Simulation summary

Formula & Symmetry & Case & Theory & Remark & Isotropic hyperfine parameter a for ²⁷Al [MHz] & b(²⁷Al) = (A∥ − A_iso)/2 [MHz] \\
\hline
wurtzite AlN & P63mc & C on N's site next to Ga on Al's site, charge +1, spin 1, about C1 symmetry, nucleus: Al with 3 N at 1.85 to 1.89 Å and 1 C at 1.98 Å, 1.98 Å from the atom with the most spin & hybrid DFT (HSE06) & the isotropic part lacks core polarization & -19.0 & 2.29 \\
alpha-aluminum oxide & - & (O_{i}–La_{Al}) defect complex, charge -1, spin 1/2, about C1 symmetry, nucleus: Al with 7 O at 1.84 to 2.12 Å, 1.85 Å from the atom with the most spin & PBEsol on HSE06 geometries & this charge is never the stable one; the isotropic part lacks core polarization & -19.8 & 1.30 \\